{"formula": "Pt₂Ni", "case": "(0001) surface slab, thickness ≈ 13 Å, indexed as {111} in the underlying cubic cell", "xc": "PBE", "total magnetic moment per atom [μB per atom]": 0.47}
{"formula": "Ni3Sn2", "sg": "Pnma", "case": "(001) surface, 12.3 Å film", "xc": "r²SCAN", "vacuum work function [eV]": 4.68}
{"formula": "Ga₃P₂As(010) surface", "sg": "No. 44", "case": "t_film = 11.7 Å", "xc": "HSE06@PBE", "ionization potential (IP) [eV]": 5.51}
{"formula": "ordered Sn₀.₂Si₀.₃Ge₀.₅", "sg": "No. 8", "case": "V_Ge× (site 4 of 5), periodic cell with 30 atoms", "xc": "HSE06", "net spin magnetic moment per cell [μ_B]": 2, "largest atomic spin magnetic moment [μ_B]": 0.151}
{"formula": "MoGe2", "case": "(001) film, about 12 Å thick, with As for the outermost Ge", "xc": "PBE", "density of states within about 0.2 eV of the Fermi energy [states/eV per atom]": 0.797}
{"formula": "CoNiSi₄(100) surface", "sg": "No. 129", "case": "t_film = 7.5 Å", "xc": "LDA", "vacuum work function [eV]": 5.17}
{"formula": "WS₂", "sg": "No. 194", "case": "Liᵢ×, W-rich environment, 24 atoms per supercell", "xc": "LDA", "remark": "doubtful: it includes the strain energy of another functional's geometry", "defect formation enthalpy ΔH_f [eV]": -0.34}
{"formula": "Ta₄HfNbC₆", "sg": "No. 65", "xc": "PBE", "ΔE_f [eV/atom]": -0.71}
{"formula": "SnPbSeS", "sg": "No. 119", "xc": "PET-OMAD-S (machine-learned potential)", "Γ-point frequency of the computational cell's topmost phonon branch [1/cm]": 197.8}
{"formula": "Mo₄Se₃STe₄", "case": "2D slab", "xc": "GLLB-SC", "remark": "doubtful", "hole conductivity effective mass (directional harmonic mean) [m_0]": 0.848}
{"formula": "RbNaTiO₃", "sg": "No. 15", "xc": "PBEsol", "remark": "doubtful", "hole conductivity effective mass (directional harmonic mean) [m_0]": 2.391}
{"formula": "AuGaTe₂(11-20) surface", "sg": "No. 156", "case": "t_film = 6.6 Å", "xc": "LDA", "average nearest-neighbour interatomic distance [Å]": 2.623, "film thickness t from the outermost nuclear positions [Å]": 5.115, "separation of the closest pair of atoms [Å]": 2.558}
{"formula": "ordered RuGe₀.₅Si₀.₅(100) surface", "sg": "No. 4", "case": "t_film = 14.4 Å", "xc": "LAK", "vacuum work function [eV]": 4.49}
{"formula": "In3GaSe6", "sg": "R3", "xc": "LDA", "remark": "doubtful", "density of states within about 0.4 eV of the Fermi energy [states/eV per atom]": 0.042}
{"formula": "Zn2SnO4", "sg": "Pbam", "xc": "HSE06@PBE", "calculated smallest direct gap [eV]": 3.068}
{"formula": "TiSiC2", "sg": "P63mc", "case": "neutral H interstitial, 32-atom cell", "xc": "mBJ", "remark": "doubtful: the moment doesn't fit the electron count, so bands are partly filled on this k-mesh", "net spin magnetic moment per cell [μ_B]": 0.865, "largest atomic spin magnetic moment [μ_B]": 0.120}
{"formula": "orthorhombic tridymite (SiO₂)", "sg": "No. 20", "case": "(110) surface, t_film = 8.7 Å", "experiment": "SiO2 (amorphous, fused silica): mean surface energy 0.3 J/m² (approximate, solid-vapour)", "xc": "LDA", "remark": "doubtful: it includes the strain energy of another functional's geometry", "surface formation energy [J/m2]": 1.03}
{"formula": "Mo3InTe3", "sg": "P63/m", "case": "Pb substituting for In, 1 in 4", "xc": "revPBE", "remark": "doubtful: it includes the strain energy of another functional's geometry", "energy of substitution [eV]": 0.70}
{"formula": "zinc-blende BAs(110) surface", "case": "t_film = 11.9 Å", "xc": "RPBE", "conduction band minimum below the vacuum level [eV]": 4.77}
{"formula": "NaLiPd6", "sg": "C2/m", "case": "Pt substituting for Pd (next to 3 Li, 1 Na and 8 Pd), under +2% of biaxial strain in the (001) plane ({101} on the underlying tetragonal axes), 16.7% Pt", "xc": "rSCAN", "density of states within about 0.4 eV of the Fermi energy [states/eV per atom]": 0.922}
{"formula": "Al₄PAsSb₂(11-20) surface", "sg": "No. 160", "case": "t_film = 8.4 Å", "xc": "PBE", "average nearest-neighbour interatomic distance [Å]": 2.504, "film thickness t from the outermost nuclear positions [Å]": 7.335, "separation of the closest pair of atoms [Å]": 2.332}
{"formula": "MgHg₂ZnTe₄", "sg": "No. 82", "xc": "LDA", "ΔE_f [eV/atom]": -0.37}
{"formula": "ordered Sc₀.₅Al₀.₅N", "sg": "No. 47", "case": "V_Sc×, in-plane biaxial strain of +1.6%, (100) orientation (pseudocubic {110}), 64-atom simulation cell", "xc": "PBEsol", "remark": "doubtful", "net spin magnetic moment per cell [μ_B]": 0.477, "largest atomic spin magnetic moment [μ_B]": 0.122}
{"formula": "ordered Mg₀.₇₅Cd₀.₂₅O", "sg": "No. 221", "xc": "SevenNet-l3i5 (machine-learned potential)", "volume [Å³ per atom]": 11.0}